1. CuTiGeSi [P4/nmm], (100) face, 10.8 Å film: DFT-HSE06 computed E_gap 0.0 eV